First-principles data

Q: What does r2SCAN give for BaAu [Fm-3m]?
A: The colour parameter L* is 97, the color coordinate a* is -18, the colour coordinate b* is 20 and the C* is 27.

Task: estimate the r2SCAN result for YMg4Pd [Pmma].
Answer: colour parameter L* 86, color coordinate a* -1, colour coordinate b* 4 and C* 4